Simulation summary

Crystal & Space group & Method & Remark & Enthalpy of mixing ΔH_mix from the P-3m1 end members Cu2InGaO4 and Li2InGaO4 [meV per atom] \\
\hline
CuGaInLiO4 & P3m1, #156 & DFT-PBEsol & doubtful: it includes the strain energy of another functional's geometry & -0.301 \\